First-principles data

ωB97X-D3(BJ) predicts that the Ti(CH₃)Cl₃ + SiH(CH₃)₃ → TiH(CH₃)Cl₂ + SiCl(CH₃)₃ TS (ligand exchange, gas phase) (singlet-state reaction) has an imag. freq. (abs. value) of 157 1/cm, an additional inter-reactant Ti–Si bond distance of 3.06 Å, a Ti-Si Mayer bond order (extra bond between the reactants) of 0.22 and a Hirshfeld fragment charge (first reactant) of -0.11 e.